adsorbate-free Mo(110), N atom (in C4H12N2Ti; bonded to 2 C and Ti, and to Mo of the surface) of the adsorbed product of the step Ti(NMe2)3* → Ti(NMe2)2* + NMe2* (earlier: Ti(NMe2)4 dissociates at its bond to NMe2), surface coverage 0.89 nm⁻² by r2SCAN ΔSCF on r2SCAN+rVV10 geometries (remark: not checked against measurements; the product may have lower forms) -> N 1s binding energy shift with respect to N bound to 2 C and one Ti in gas-phase TDMAT (work function of the adsorbate-free surface added) 0.33 eV, initial-state part of the N 1s shift (relative to N bonded to 2 C and Ti in gaseous Ti(NMe2)4, after adding the adsorbate-free surface's work function) 2.39 eV, final-state (screening) part of the N 1s shift (relative to N bonded to 2 C and Ti in gaseous Ti(NMe2)4, after adding the adsorbate-free surface's work function) -2.06 eV
OH-terminated α-cristobalite SiO2(101) with 4.9 single Si-OH groups per nm², band of the O-H stretch of weakly hydrogen-bonded OH bonded to Si (the higher in wavenumber of 2 such; one mode per cell) at the reacting site before the step Hf-O-H* + TiCl4 → Hf-O-TiCl3* + HCl (earlier: HfCl4 binds at O-H and loses Cl as HCl, then H2O replaces the grafted group's Cl with OH, releasing HCl (three times)), cell area 1.6 nm² by PBEsol (remark: not checked against measurements; rough, from few k-points) -> absolute IR intensity A per cell (E ∥ surface, both directions summed) 340 km/mol
fcc Cu Σ27(115)[1-10] symmetric tilt grain boundary with a solute B atom, area per solute atom of 1.00 nm² by PBEsol (remark: only its sign in r2SCAN was checked against measurements) -> Rice-Wang change in work of separation per solute atom, solute at its most stable site on either fracture surface (negative if embrittling) -0.02 eV
In-Ga-O in the amorphous phase (In:Ga at. ratio 2:1), In atom (bonded to 5 O; 3.37 Å from the defect) at an O vacancy (charge +2; the missing O was bonded to 2 In and 1 Ga; nearest metals Ga at 2.1 Å, In at 2.3 Å, In at 2.4 Å, In at 3.4 Å and In at 3.6 Å) by r2SCAN (remark: not checked against measurements; a learned potential made the glass; without the cell's charged background, about 0.2 eV higher per unit of positive charge; with the core hole its sign may differ) -> initial-state ΔBE(In 1s) vs. the In mean in the defect-free film -0.06 eV, initial-state In 1s core-level binding energy shift relative to the same atom in the defect-free structure -0.04 eV
GaP(110), otherwise clean, reaction AsH2* + H* → AsH* + H2(g) (elimination from an adsorbed fragment; the group's H leaves with the other site's H) at two bonded surface atoms (Ga-AsH2 and P-H), 1.25 nm² supercell by r2SCAN+rVV10 -> ΔE_ZPE for the activation barrier -0.11 eV, zero-point contribution to the reaction energy, products at infinite separation -0.16 eV
the reaction Al(acac)I* → Al(acac)* + I* on Al/Cu-terminated θ-CuAl2(101), acac: acetylacetonate by RPBE//rev-vdW-DF2 (remark: the top lies below the separated reactants or products) -> forward activation barrier from the adsorbed reactant -0.31 eV
substitutional chlorine impurity (Cl_O) in amorphous Ga2O3, Ga–O bond distances of 1.90, 1.90 and 1.98 Å at this oxygen site before the defect is introduced by HSE06 (relaxed in HSE06) (remark: a learned potential made the glass; not checked against measurements; one site in one model; one of its charges may have a lower form) -> E_c − ε(+1/−1) -0.23 eV
aminated (001)-oriented monoclinic HfO2 with surface densities of 3.8 nm⁻² for bridging NH2 and 3.8 nm⁻² for bridging OH, W atom (in C6O6W; bonded to 6 C) of reacted W(CO)6 (turned into C6H2NO6W (with NH2 from the slab, on Hf)), surface coverage 0.95 nm⁻² by r2SCAN ΔSCF on r2SCAN+rVV10 geometries (remark: its lab check passed, but had no case like this; the surface is metastable, as it has a lower form; its calibration, in a metal, may not carry over; other products may be lower; less sure for a transition metal in a compound) -> W 4f7/2 binding energy (referenced to the vacuum level of the adsorbate-free surface, calibrated to one measured line) 35.87 eV
the aqueous cleavage of the Si-Ge bond of SiH(GeH3)F-GeH3 (a cluster model of SiGe) by HF, 3 further explicit waters, etchant at 1 mol/L, associative path by ωB97M-V/SMD//B3LYP-D4 (remark: this method missed its lab check; ωB97M-V's barriers for Ge and SiGe are far above those from measured etch rates) -> base-10 logarithm of the per-bond Eyring rate in s⁻¹ at 25 °C and an etchant concentration of 1 mol L⁻¹ 0.0, log_10 of the per-bond second-order Eyring rate constant (M⁻¹ s⁻¹) at 25 °C in the dilute limit 0.0
SiO2-covered Si(001) (model #3), Si atom (bonded to 4 Si at 2.45 to 2.50 Å; 1.7 Å from the defect's centre; 3.4 Å into the Si from the interface) at a Si vacancy with added H (charge -1; 3.0 Å into the Si from the interface) in a stack by PBEsol ΔSCF on HSE06 geometries (remark: atoms' shifts narrowly missed their lab check; one small model of the interface; atoms move off their sites; the frozen core made Si's shifts 12% too large in test molecules) -> ΔBE (Si 2p, same atom, with defect minus without) -0.15 eV, initial-state Si 2p binding energy shift relative to the same atom in the defect-free structure 0.13 eV, final-state relaxation contribution to the Si 2p BE shift vs. the same atom with no defect -0.28 eV
Al(111)/wz-Al0.86Sc0.14N(0001)/Al(111) heterostructure under short-circuit conditions, monodomain ferroelectric 8 cation layers thick, fcc Al strained to be commensurate with it, less abundant cation ordered into zigzag chains, sharp interfaces by r2SCAN+rVV10 (remark: not checked against measurements) -> mean bulk cation–anion polar displacement along the out-of-plane direction 0.56 Å
diamond (C), Pd_C center, q = 0, S = 1, approx. C3v by DD-PBE0 on HSE06 geometries -> N↑ − N↓ summed over all C atoms 1.50 electrons, N↑ − N↓ summed over all Pd atoms 0.50 electrons
additional H atom in a-W2C, one supercell, highest-energy transition state of the easiest percolating path, with W atoms at 1.76, 1.78 and 2.08 Å, ZPE not included by r2SCAN (remark: not checked against measurements; for H in metallic glasses such barriers are mostly above the measured ones; a learned potential made the glass) -> permeation activation energy E_P per atom with respect to H2 gas 0.75 eV, activation energy for diffusion 0.74 eV
amorphous In-Ga oxide (In:Ga = 1:1), Ga atom (bonded to 4 O; 2.98 Å from the defect) at interstitial H (charge -1; as H on metal; nearest metals Ga at 1.5 Å, Ga at 2.6 Å, Ga at 2.9 Å, In at 2.9 Å and Ga at 3.0 Å) by LAK on r2SCAN geometries (remark: such values missed their lab check; a learned potential made the glass; usually not the lowest form at this charge; includes a lasting rearrangement of the glass) -> NQCC C_Q for Ga-71 -12.8 MHz
(111)-oriented polar orthorhombic Hf0.5Zr0.5O2 (space group Pca2_1) between short-circuited (0001)-oriented ruthenium electrodes, film of 6 cation layers, cation-ordered alloy, lattice-matched hcp Ru, sharp interfaces and one domain, cubic fluorite as the P = 0 reference, first metal plane of the top electrode made of W, P up, toward the top interface by TASK on r2SCAN+rVV10 geometries (remark: not checked against measurements; the film became distorted at an interface) -> E_⊥ in the film (normal to the film plane, negative if opposing P) -4.0 MV/cm
monoclinic Hf0.5Zr0.5O2, space group P21/c, with Y on 6.25% and P on 6.25% of cation sites, zero external stress, random alloy modelled by one Hf14Zr14Y2P2O64 SQS by r2SCAN+rVV10 -> mean Y charge state from Bader partitioning, positive for electron loss 2.24 e, mean Hf charge state from Bader partitioning, positive for electron loss 2.72 e, mean Zr charge state from Bader partitioning, positive for electron loss 2.68 e, mean P charge state from Bader partitioning, positive for electron loss 3.86 e, mean O charge state from Bader partitioning, positive for electron loss -1.37 e
MgZnO2 (Pmc21) with Mo on 6.25% of the Mg sites (1.3×10²¹ cm⁻³), ordered alloy, periodic array of neutral dopants, at the undoped r2SCAN lattice, site symmetry 1, no spin-orbit coupling by HSE06 on r2SCAN geometries (remark: not checked against measurements; another form is close in energy, and other methods may prefer it) -> calculated mean energy of the 2nd-lowest majority-channel Mo d in-gap level relative to the valence band top 2.97 eV, calculated bottom of the second-lowest majority-spin Mo d level in the gap (above the valence band edge) 2.96 eV, calculated top of the second-lowest majority-spin Mo d level in the gap (above the valence band edge) 2.98 eV, occupation of the second-lowest Mo d gap level in the majority-spin channel 100 %, share on Mo of the second-lowest majority-spin Mo d level in the gap 70 %
bare GaAs(001)c(4×4)α slab, reaction AsH2C(CH3)3(g) → AsHC(CH3)3* + H* (dissociative adsorption; AsHC(CH3)3 goes to the Ga atom and H to the As atom) at the two atoms of one dimer (bare Ga and bare As), dimer at the centre of its block, simulation cell of 1.28 nm² by r2SCAN+rVV10 -> formed As-Ga bond length in the final state (FS) 2.42 Å, formed H-As bond length in the final state (FS) 1.51 Å
h-BN (P63/mmc), (H_i–O_N) defect complex, at the measured lattice, charge 0, atom: N with 3 B at 1.42 to 1.49 Å, 2.3 Å from the defect by HSE06 ΔSCF on r2SCAN geometries (remark: such values missed their lab check) -> N 1s core-electron binding energy shift (ΔCEBE) relative to the pristine lattice -0.56 eV
N_O near the Al2O3/Al0.25Ga0.75N(0001) interface, N-face (000-1) Al0.25Ga0.75N/a-Al2O3 interface 2, site 2.9 Å into the Al2O3, bonded to 3 Al by HSE06 (remark: one site in one model; its depth differs with its charge) -> net spin moment of the cell at charge +2 1 μ_B, nearest-neighbour distance of the N atom (N–O), q = +2 1.326 Å, net atomic charge on the N atom from IAO population analysis, charge state +2 -0.38 e, largest Hirshfeld atomic magnetic moment, on N, in charge state +2 0.53 μ_B
adsorbate-free Al(111), reaction H2 → H* + H* (dissociative adsorption), 1.10 nm² surface cell by RPBE//r2SCAN+rVV10 (remark: not checked against measurements) -> ΔE_ads before reaction (negative if bound) 0.01 eV, E(product) − E(separated reactants) 0.67 eV
In-Zn-O in the amorphous phase (In:Zn at. ratio 5:1), O atom (bonded to 2 In and 1 Zn; 3.86 Å from the defect) at two interstitial H from a split H2 (charge 0; as one H on metal and a hydroxyl; the metals nearest to either H are In at 1.8 Å, Zn at 2.3 Å, Zn at 2.4 Å, In at 2.8 Å and In at 2.8 Å) by r2SCAN (remark: not checked against measurements; a learned potential made the glass; with the core hole its sign may differ) -> initial-state ΔBE(O 1s) vs. the O mean in the defect-free film -0.57 eV, initial-state O 1s core-level binding energy shift relative to the same atom in the defect-free structure -0.15 eV
an O vacancy near the interface of amorphous SiO2 on β-Ga2O3(-201), 5.1 Å into the amorphous SiO2 from interface 1, total charge 0, reaction: Si-Si + H2 → Si-H + H-Si by RPBE (remark: one path at one site in one model; not checked against measurements) -> back-reaction barrier, E_b,rev 2.36 eV
lone Nb atom on a substrate-free pristine 1T-SnS2 single layer by RPBE on r2SCAN+rVV10 geometries (remark: the same calculation in r2SCAN+rVV10 missed its lab check; may not be converged; a lower state that displaces an atom of the sheet isn't counted) -> E_sheet + E_free atom − E_sheet+atom at the most stable site 5.13 eV
hydroxylated rutile SnO2(110), with 4.7 terminal OH and 4.7 bridging OH per nm², reaction O-H* + SnBr4 → O-SnBr3* + HBr (first ligand exchange), 1.29 nm² cell by rev-vdW-DF2//r2SCAN+rVV10 (remark: not checked against measurements; sensitive to the slab's thickness) -> ΔE_ads before reaction (negative if bound) -0.42 eV, reaction energy with both reactants and products at infinite separation 0.37 eV, energy of reaction from isolated reactants to adsorbed products, before any product desorbs 0.12 eV, energy cost of desorbing the gaseous product from the surface 0.25 eV
rock salt-type GaN:Be,Hf (4.17% Be, 4.17% Hf, relative to all cations), zero external stress, random alloy modelled by one Ga44Be2Hf2N48 SQS by LDA (remark: not checked against measurements) -> cell length a 4.200 Å
wurtzite AlN (P63mc), As on N's site, net spin 1 μB at charge +3 and 2 μB at charge +2 by HSE06 (remark: the spin is unsure) -> ε(+3/+2) − E_v 0.38 eV, E_c − ε(+3/+2) 5.21 eV
quartz-type GeO2, (Y_Ge–Y_Ge) defect complex, charge -1, spin 1/2, about C1 symmetry, nucleus: Y with 7 O at 2.09 to 3.01 Å, part of the defect, 4.74 Å from the atom with the most spin by PBEsol on HSE06 geometries (remark: this charge is never the stable one; the isotropic part lacks core polarization) -> ⁸⁹Y Fermi contact coupling a_iso -1.98 MHz, Y-89 axial HFCC b (A∥ = a_iso + 2b) -0.71 MHz
initially bare TiN(100), then modified (added H: 8.4 per nm²), recoil ejection of NH3 from the surface, kick along the outward normal to the group NH3 as a whole, which has 1 N-Ti bond to the surface and whose N lies 0.65 Å below the highest atom, 0.71 nm² cell at 0 K, one trajectory after a recoil of 1.492 eV by r2SCAN molecular dynamics (remark: may be off, as the trajectory didn't conserve energy well) -> normal translational energy of NH3 at t = 13.3 fs 1.07 eV, normal translational energy of NH3 at t = 29.8 fs 0.61 eV, normal translational energy of NH3 at t = 52.3 fs 0.34 eV, normal translational energy of NH3 at t = 79.3 fs 0.24 eV, normal translational energy of NH3 at t = 112.3 fs 0.19 eV
gaseous TaCl4, name: tantalum tetrachloride by G0W0@ωB97X-D3(BJ)//ωB97X-D3(BJ) (remark: not checked against measurements) -> BE of occupied level 7 (levels counted from the highest, degeneracies grouped) 13.7 eV, BE of occupied level 8 (levels counted from the highest, degeneracies grouped) 14.1 eV, BE of occupied level 9 (levels counted from the highest, degeneracies grouped) 14.6 eV, BE of occupied level 10 (levels counted from the highest, degeneracies grouped) 25.1 eV, BE of occupied level 11 (levels counted from the highest, degeneracies grouped) 25.4 eV
HCHO(ads) → HCO(ads) + H(ads) on Ti5Si3(0001) with mixed Si/Ti termination by r2SCAN+rVV10//rev-vdW-DF2 (remark: the same calculation in rev-vdW-DF2 missed its lab check; run without spin, with rev-vdW-DF2's change with spin added; the program warned about an electronic state) -> forward activation barrier from the adsorbed reactant 0.90 eV, apparent activation energy relative to the gas-phase reactant -2.50 eV
amorphous oxide with a metal composition of In:Ga:Zn = 2:1:1, Ga atom (bonded to 4 O; 3.57 Å from the defect) at an O vacancy with one H 2.9 Å away (charge -1; as H on metal; the missing O was bonded to 2 In, 1 Ga and 1 Zn; the metals nearest to the vacant site are Ga at 1.6 Å, In at 1.9 Å, Zn at 2.3 Å, In at 2.3 Å and Zn at 3.0 Å) by HSE06 on r2SCAN geometries (remark: such values missed their lab check; a learned potential made the glass; it may ionize in a larger cell; metals trap two of the electrons, and in HSE06 such forms are almost never as stable as charge +1) -> NQCC C_Q for Ga-71 -24.0 MHz